Simulation summary

With r2SCAN, we obtain for monoclinic Ti4Co2AgIn4 (space group #10) (-1.2% isotropic strain within the (001) plane) a distance from Ti to its farthest first-shell neighbor of 2.507 angstrom and an ε_⊥ (normal to the (001) plane) of 0.959 %.